Relaxed structures from a DFT study of Ge on Si's site next to a vacancy of N in Si3N4 (P63/m)

They can include metastable forms and reference structures, such as a clean host or a free molecule. Learned potentials proposed many of the starting structures, and made any amorphous part.

A periodic cell (GeN95Si71, charge -1), relaxed in DD-r2SCAN (24.8% exact exchange):
167
Lattice="0 -13.1054 0 11.3496 -6.5527 0 -3.7832 6.5527 11.5686" pbc="T T T"
N 8.56 -15.263 0.71
Si 5.369 -14.623 0.725
Ge 10.033 -14.063 0.733
N 5.191 -12.904 0.73
N 1.365 -11.163 0.732
Si -0.204 -10.425 0.711
N 0.074 -8.761 0.662
N 7.585 -8.768 0.726
N 4.808 -8.731 0.718
Si 1.62 -8.084 0.706
Si 9.157 -8.073 0.735
Si 6.211 -7.723 0.717
N 1.445 -6.365 0.717
N 8.974 -6.35 0.731
N 5.159 -4.589 0.717
Si 3.579 -3.893 0.72
N 3.779 -2.185 0.735
N 8.929 -11.299 0.792
Si 7.402 -10.498 0.753
N 1.007 -2.215 0.752
Si 2.386 -1.169 0.755
N 10.331 -17.453 2.163
Si 7.8 -15.725 2.164
N 6.191 -15.067 2.176
N 2.356 -13.313 2.189
Si 5.157 -11.958 2.176
Si 2.184 -11.59 2.18
N 3.777 -10.929 2.173
N 6.546 -10.941 2.188
Si 4.002 -9.223 2.165
N 2.435 -8.512 2.17
N 9.984 -8.535 2.175
N 6.177 -6.753 2.152
Si 1.407 -5.424 2.165
Si 8.951 -5.384 2.169
Si 6 -5.028 2.163
N -0.021 -4.488 2.187
N 2.781 -4.388 2.167
N 7.579 -4.345 2.183
Si 0.174 -2.765 2.178
Si 9.798 -11.952 2.286
N 8.592 -15.15 3.603
Si 5.363 -14.615 3.619
N 5.178 -12.899 3.624
N 1.345 -11.096 3.614
Si -0.236 -10.352 3.6
Si 7.368 -10.446 3.628
N 4.799 -8.717 3.611
N 7.565 -8.729 3.613
N -0.035 -8.626 3.581
Si 1.586 -8.052 3.605
Si 9.153 -8.066 3.611
Si 6.194 -7.695 3.598
N 1.448 -6.341 3.623
N 8.985 -6.34 3.611
N 5.158 -4.581 3.607
Si 3.577 -3.89 3.616
N 1.007 -2.215 3.607
N 3.776 -2.181 3.624
Si 2.384 -1.167 3.618
Si 9.976 -14.013 3.679
N 8.915 -11.165 3.651
Si 3.983 -9.22 5.048
N 6.165 -6.737 5.032
Si 8.951 -5.381 5.049
N 7.583 -4.334 5.043
Si 7.802 -2.613 5.048
N -1.019 2.214 5.05
Si 5.152 -11.951 5.066
Si 2.177 -11.586 5.051
N 3.768 -10.927 5.053
N 6.538 -10.926 5.076
N 2.402 -8.524 5.056
Si 1.375 -5.397 5.066
Si -1.599 -5.027 5.103
Si 5.997 -5.015 5.052
N -0.003 -4.37 5.08
N 2.774 -4.383 5.065
Si 0.205 -2.671 5.062
N -1.367 -1.957 5.059
N 6.201 -1.951 5.066
N 2.348 -0.205 5.054
N -1.412 -6.724 5.233
N 8.579 -15.275 6.532
N 5.178 -12.9 6.511
N 1.357 -11.149 6.505
Si -0.214 -10.435 6.507
Si 7.349 -10.431 6.519
N 0.002 -8.734 6.53
N 4.788 -8.722 6.488
N 7.559 -8.722 6.488
Si 1.583 -8.062 6.506
Si 9.147 -8.057 6.499
Si 6.18 -7.695 6.463
N 1.416 -6.345 6.512
N 8.979 -6.334 6.493
N 5.161 -4.573 6.5
Si 3.578 -3.886 6.509
N 1.015 -2.171 6.504
N 3.782 -2.176 6.508
Si 5.369 -1.509 6.511
Si 2.402 -1.148 6.503
N 8.931 -11.109 6.552
Si -1.378 -7.709 6.589
N 3.776 -10.929 7.94
Si 3.987 -9.221 7.94
N 2.411 -8.519 7.95
N 6.146 -6.756 7.888
Si 0.21 -2.665 7.948
N -1.361 -1.952 7.941
N 2.373 -0.206 7.949
Si 2.194 1.509 7.948
Si 5.155 -11.958 7.958
N 6.548 -10.941 7.961
N -1.405 -6.758 8.022
Si 1.38 -5.403 7.959
Si -1.586 -5.041 7.981
Si 5.977 -5.042 7.955
N 0.002 -4.373 7.962
N 2.775 -4.385 7.957
N 7.564 -4.377 7.959
Si 7.77 -2.671 7.966
N 6.198 -1.957 7.96
Si -2.407 1.148 7.95
N -1.015 2.169 7.952
Si 6.191 -7.718 9.318
Si 7.36 -10.446 9.404
N -0.002 -8.742 9.413
N 4.798 -8.74 9.373
N 7.576 -8.745 9.354
Si 1.583 -8.069 9.4
Si -1.382 -7.714 9.443
N 1.409 -6.351 9.403
N -2.412 -4.595 9.425
N 5.158 -4.55 9.397
Si 3.577 -3.885 9.408
N 1.027 -2.18 9.39
N 3.782 -2.177 9.401
Si -2.194 -1.515 9.391
Si 5.367 -1.516 9.407
Si 2.41 -1.15 9.395
N -2.364 0.203 9.392
N 5.185 0.201 9.403
N 1.366 1.952 9.397
Si -0.21 2.656 9.401
N -2.774 4.372 9.418
N 6.181 -6.719 10.641
Si 5.16 -11.957 10.849
N 3.785 -10.925 10.838
N 6.553 -10.946 10.844
Si 4.004 -9.207 10.844
N 2.41 -8.521 10.84
N 0.008 -4.384 10.85
Si 0.226 -2.676 10.837
N -1.336 -1.963 10.823
N 2.387 -0.213 10.844
Si -2.413 1.141 10.845
Si 2.206 1.508 10.842
N -1.013 2.161 10.846
N -1.418 -6.774 10.883
Si 1.391 -5.409 10.853
Si -1.581 -5.054 10.866
Si 5.976 -5.057 10.851
N 2.785 -4.393 10.858
N 7.565 -4.375 10.862
Si 7.773 -2.679 10.863
N 6.2 -1.966 10.854

A periodic cell (GeN95Si71, net moment 1 μB), relaxed in r2SCAN:
167
Lattice="0 -13.173 0 11.4081 -6.5865 0 -3.8027 6.5865 11.6245" pbc="T T T"
N 8.666 -15.339 0.725
Si 5.401 -14.7 0.727
Si 9.993 -14.211 0.724
N 5.228 -12.975 0.728
N 1.411 -11.379 0.728
N 8.986 -11.165 0.726
Si -0.116 -10.615 0.727
Si 7.39 -10.487 0.727
N 4.788 -8.753 0.726
N 7.591 -8.772 0.728
Ge 1.195 -8.344 0.725
Si 9.19 -8.107 0.726
Si 6.198 -7.743 0.727
N 1.353 -6.391 0.725
N 9.025 -6.379 0.726
N 5.189 -4.613 0.725
Si 3.595 -3.93 0.725
N 1.02 -2.164 0.728
N 3.816 -2.214 0.726
Si 2.44 -1.171 0.728
N 10.41 -17.582 2.166
Si 7.83 -15.845 2.179
N 6.245 -15.143 2.178
N 2.438 -13.416 2.197
N 9.936 -13.329 2.206
Si 5.197 -12.022 2.18
Si 2.248 -11.702 2.201
Si 9.813 -11.6 2.191
N 3.815 -10.989 2.181
N 6.594 -10.996 2.182
Si 3.963 -9.259 2.17
N 2.36 -8.633 2.211
N 10.029 -8.554 2.18
N 6.192 -6.789 2.177
Si 1.372 -5.451 2.163
Si 8.992 -5.429 2.173
Si 6.021 -5.065 2.176
N 0.003 -4.376 2.191
N 2.784 -4.427 2.176
N 7.617 -4.386 2.172
Si 0.214 -2.665 2.184
N 8.622 -15.35 3.636
Si 5.402 -14.698 3.634
Si 10.006 -14.314 3.632
N 5.222 -12.972 3.636
N 1.373 -11.232 3.631
N 8.978 -11.168 3.647
Si -0.198 -10.499 3.624
Si 7.387 -10.485 3.639
N -0.019 -8.772 3.562
N 4.792 -8.751 3.621
N 7.592 -8.77 3.636
Si 1.586 -8.103 3.635
Si 9.189 -8.102 3.63
Si 6.202 -7.739 3.627
N 1.396 -6.381 3.635
N 9.022 -6.374 3.626
N 5.185 -4.619 3.628
Si 3.594 -3.928 3.627
N 1.019 -2.173 3.641
N 3.816 -2.214 3.64
Si 2.436 -1.177 3.648
Si 5.183 -12.017 5.087
Si 2.21 -11.665 5.09
N 3.798 -10.98 5.084
N 6.58 -10.989 5.091
Si 3.997 -9.261 5.078
N 2.41 -8.561 5.093
N -1.417 -6.787 5.085
N 6.188 -6.792 5.083
Si 1.377 -5.431 5.084
Si 8.99 -5.425 5.081
Si -1.596 -5.059 5.091
Si 6.013 -5.068 5.082
N -0.004 -4.388 5.094
N 2.784 -4.416 5.083
N 7.605 -4.391 5.081
Si 0.204 -2.671 5.09
Si 7.813 -2.676 5.089
N -1.382 -1.966 5.083
N 6.231 -1.971 5.09
N 2.404 -0.215 5.094
N -1.015 2.185 5.076
N 8.621 -15.349 6.539
N 5.217 -12.964 6.543
N 1.373 -11.209 6.539
N 8.973 -11.206 6.545
Si -0.21 -10.5 6.536
Si 7.391 -10.494 6.545
N -0.004 -8.783 6.52
N 4.813 -8.762 6.531
Si 1.586 -8.102 6.542
Si 9.19 -8.099 6.533
Si -1.385 -7.743 6.534
Si 6.212 -7.74 6.535
N 1.404 -6.378 6.541
N 9.013 -6.374 6.532
N 5.176 -4.613 6.532
Si 3.59 -3.913 6.535
N 1.009 -2.174 6.546
N 3.801 -2.197 6.543
Si 5.392 -1.518 6.541
Si 2.417 -1.16 6.548
N 7.598 -8.776 6.553
Si 5.188 -12.014 7.995
N 3.803 -10.98 7.991
N 6.587 -10.985 8.003
Si 4.008 -9.264 7.985
N 2.426 -8.559 7.99
N -1.399 -6.8 7.988
N 6.185 -6.787 7.986
Si 1.378 -5.43 7.994
Si -1.594 -5.076 7.992
Si 6.011 -5.058 7.985
N -0.007 -4.392 7.998
N 2.778 -4.406 7.99
N 7.603 -4.388 7.985
Si 0.194 -2.673 7.999
Si 7.812 -2.672 7.992
N -1.394 -1.973 7.982
N 6.227 -1.966 7.995
N 2.388 -0.208 7.997
Si -2.424 1.157 7.991
Si 2.211 1.515 7.992
N -1.017 2.172 7.989
N 0.013 -8.8 9.434
N 4.818 -8.764 9.437
Si 1.599 -8.111 9.446
Si -1.366 -7.763 9.433
Si 6.202 -7.727 9.441
N 1.418 -6.385 9.445
N -2.431 -4.645 9.45
N 5.177 -4.58 9.429
Si 3.585 -3.9 9.44
N 3.79 -2.185 9.447
Si -2.217 -1.516 9.441
Si 5.388 -1.517 9.447
N -2.405 0.207 9.439
N 5.221 0.212 9.45
N 1.382 1.967 9.446
Si -0.208 2.658 9.447
N -2.782 4.413 9.441
Si 7.406 -10.498 9.455
N 7.586 -8.771 9.514
N 0.989 -2.164 9.456
Si 2.401 -1.154 9.452
Si 5.19 -12.016 10.903
N 3.815 -10.973 10.902
N 6.607 -10.995 10.913
Si 4.027 -9.259 10.896
N 2.442 -8.557 10.901
N -1.365 -6.829 10.883
N 6.133 -6.742 10.867
Si 1.394 -5.436 10.9
Si -1.555 -5.115 10.88
Si 6.01 -5.013 10.886
N 0.012 -4.402 10.899
N 2.791 -4.41 10.897
N 7.609 -4.376 10.887
Si 0.161 -2.672 10.907
Si 7.82 -2.665 10.897
N -1.443 -2.047 10.864
N 6.227 -1.968 10.898
N 2.39 -0.202 10.901
Si -2.43 1.136 10.913
Si 2.218 1.521 10.899
N -1.018 2.159 10.898
